When Pd7Se2 [P21/c, No. 14] is calculated with DFT-r2SCAN, the relative change in cell parameter a (%) for a relative volume change of 1% is 0.38, the axial strain εb (%) at a volume strain of 1% is 0.22 and the % change in c per 1% change in cell volume is 0.39.